We ran r²SCAN+rVV10 shifted to the HSE06 gap on Na₂RbAs (Pmmn) and found that its computed onset energy in excess of the band gap Eg is 0.20 eV, its photon energy at which the direct absorption coefficient reaches 10 μm⁻¹ is 1.95 eV, its linear absorption coefficient (direct transitions, 589 nm) is 12 per μm and its ideal solar cell efficiency for a 0.5 μm thick absorber with direct absorption only is 17.9 %.
When PtNi₂Rb₂S₄ (Fmmm) is calculated with r²SCAN shifted to the HSE06 gap, the zero-frequency electronic refractive index is 2.43, the high-frequency relative permittivity is 5.93, the real refractive index (589 nm) is 2.72, the double refraction at long wavelengths is 0.177, the birefringence (λ = 589 nm) is 0.041 and the photon energy at which the direct absorption coefficient reaches 1 μm⁻¹ is 2.37 eV.
We ran r²SCAN+rVV10 on LaBiSb2 (P4/mmm) and found that its lanthanum 5d density of states at the Fermi energy per eV per lanthanum atom is 0.42, its lanthanum 4f density of states at the Fermi energy per eV per lanthanum atom is 0.15, its bismuth 6s density of states at the Fermi energy per eV per bismuth atom is 0.042, its bismuth 6p density of states at the Fermi energy per eV per bismuth atom is 0.47, its antimony 5s density of states at the Fermi energy per eV per antimony atom is 0.035 and its antimony 5p density of states at the Fermi energy per eV per antimony atom is 0.49.
We ran r²SCAN + spin-orbit coupling on NaRa₄CuO₁₀C₂ (I4̄2m) and found that its r²SCAN energy gap with spin-orbit interaction is 1.44 eV.
When AuIrMg₂ (P4/mmm) is calculated with r²SCAN, the iridium 5d density of states at the Fermi energy per eV per iridium atom is 0.47 and the gold 5d density of states at the Fermi energy per eV per gold atom is 0.095.
When GeF₂ (Pnma) is calculated with r²SCAN+rVV10, the average net Bader charge per Ge atom is 1.54 e and the average net Bader charge per F atom is -0.77 e.
When CsKCaCl4 (I4mm) is calculated with r²SCAN+rVV10, the energy separation between the two highest valence bands is 0.00 eV.
We ran r²SCAN on PdLa (Pnma) and found that its average QTAIM atomic volume of La is 23.6 Å^3 and its average QTAIM atomic volume of Pd is 27.5 Å^3.